Simulation summary

Within r2SCAN+rVV10, monoclinic KBiGeS$_4$ [P2$_1$/c] is found to have an average K Bader charge of 0.85 e, an average Bi Bader charge of 1.42 e, an average Ge Bader charge of 1.41 e and an average S Bader charge of -0.92 e.
orthorhombic BaPdP$_2$ [Cmcm] was studied in r2SCAN, where its average Ba Bader charge equals 1.31 e, its average Pd Bader charge equals -0.21 e and its average P Bader charge equals -0.55 e.
hexagonal Sr$_4$RhCuZn$_2$ [P$\bar{6}$m2] was studied in r2SCAN+rVV10, where its average Sr Bader charge equals 0.96 e, its average Rh Bader charge equals -1.55 e, its average Cu Bader charge equals -1.01 e and its average Zn Bader charge equals -0.65 e.
Cu5Au4Zn2 [P2/m] was studied in r2SCAN, where its average Cu Bader charge equals 0.21 e, its average Au Bader charge equals -0.49 e and its average Zn Bader charge equals 0.45 e.
Within r2SCAN+rVV10, triclinic C$_{30}$H$_{18}$O$_6$ [P$\bar{1}$] is found to have an average C Bader charge of 0.17 e, an average H Bader charge of 0.10 e and an average O Bader charge of -1.15 e.
Within r2SCAN, tetragonal VNi$_{12}$Ge$_3$ [P4/mmm] is found to have an average V Bader charge of 1.17 e, an average Ni Bader charge of -0.15 e and an average Ge Bader charge of 0.20 e.
Within r2SCAN, tetragonal MgNi$_7$P$_2$ [I4/mmm] is found to have an average Mg Bader charge of 1.59 e, an average Ni Bader charge of -0.13 e and an average P Bader charge of -0.35 e.
Within r2SCAN+rVV10, triclinic PtS$_2$Cl$_6$ [P$\bar{1}$] is found to have an average Pt Bader charge of 0.52 e, an average S Bader charge of 0.54 e and an average Cl Bader charge of -0.27 e.
tetragonal SrZn$_4$Sn$_3$ [P4/mmm] was studied in r2SCAN, where its average Sr Bader charge equals 1.43 e, its average Zn Bader charge equals 0.00 e and its average Sn Bader charge equals -0.48 e.
Y3Pd3InAl2 [Amm2] was studied in r2SCAN, where its average Y Bader charge equals 1.67 e, its average Pd Bader charge equals -2.04 e, its average In Bader charge equals -0.34 e and its average Al Bader charge equals 0.73 e.
hexagonal Sr$_2$Pd$_6$Sb$_3$ [P$\bar{6}$2m] was studied in r2SCAN, where its average Sr Bader charge equals 1.42 e, its average Pd Bader charge equals -0.45 e and its average Sb Bader charge equals -0.04 e.
rhombohedral SrCa$_8$As$_6$ [R$\bar{3}$] was studied in r2SCAN+rVV10, where its average Sr Bader charge equals 1.41 e, its average Ca Bader charge equals 1.40 e and its average As Bader charge equals -2.10 e.
Within r2SCAN, orthorhombic La$_{12}$Co$_5$Sb [Immm] is found to have an average La Bader charge of 0.76 e, an average Co Bader charge of -1.47 e and an average Sb Bader charge of -1.80 e.
KAgZrSeS2 [P21/m] was studied in r2SCAN, where its average K Bader charge equals 0.84 e, its average Ag Bader charge equals 0.20 e, its average Zr Bader charge equals 2.16 e, its average Se Bader charge equals -0.85 e and its average S Bader charge equals -1.17 e.
tetragonal LaZn$_2$Ga$_2$ [P4/nmm] was studied in r2SCAN, where its average La Bader charge equals 1.47 e, its average Zn Bader charge equals -0.28 e and its average Ga Bader charge equals -0.45 e.
cubic MnFe$_2$Ru [F$\bar{4}$3m] was studied in r2SCAN, where its average Mn Bader charge equals 0.52 e, its average Fe Bader charge equals 0.19 e and its average Ru Bader charge equals -0.90 e.